According to transition-state theory on optB88-vdW//r²SCAN+rVV10, pinacolborane adsorbed on OH-terminated amorphous SiO<sub>2</sub> (4.1 OH nm⁻²) (1.45 nm² of surface per supercell) (remark: not checked against measurements; one patch of a glass that a learned potential made; the slab has a lower form) has a Arrhenius activation energy of molecular desorption (250 °C) of 1.11 eV, a log10 of the rate constant of molecular desorption in s⁻¹ (150 °C) of 4.1, a log10 of the rate constant of molecular desorption in s⁻¹ (250 °C) of 6.7, a log10 of the rate constant of molecular desorption in s⁻¹ (350 °C) of 8.3 and a log10 of the rate constant of molecular desorption in s⁻¹ (450 °C) of 9.6.